Calculated properties

* MgHgS2 (I-42d), As substituting for S, 1 in 16: r²SCAN+rVV10 (remark: doubtful) total spin moment m<sub>s</sub> of the cell 0.105 Bohr magnetons, largest local spin magnetic moment μ<sub>spin</sub> 0.039 Bohr magnetons
* Fe1 Pd3 (R-3m), (11-20) facet, 6.8-Å-thick slab: r2SCAN meta-GGA mean distance to the closest neighbouring atom 2.565 Å, extent of the slab's atomic coordinates along the surface normal 5.399 Å, shortest interatomic distance d<sub>min</sub> 2.482 Å